Computed values

cobalt on the Ru sublattice at the Σ3 (111)[1-10] symmetric tilt grain boundary in RuAl with the CsCl structure, solute coverage 1.62 atoms/nm² / DFT-PBEsol (remark: not checked against measurements) / most-stable-site segregation energy, bulk RuAl same-site reference, negative when bound: -0.14 eV